Simulation summary

* α-cristobalite SiO2(101) surface with 4.9 single silanol groups per nm², band of the O-H stretch of weakly hydrogen-bonded OH bonded to Si (the higher in wavenumber of 2 such; 2 modes per cell) at the reacting site after the step O-SiMe3* + AlCl3 → O-AlCl2* + SiMe3Cl (earlier: SiMe3(NMe2) binds at O-H and loses NMe2 as HNMe2), in-plane cell area of 1.6 nm²: rev-vdW-DF2 (remark: the product may have lower forms) average bond length for the stretching mode 0.977 Å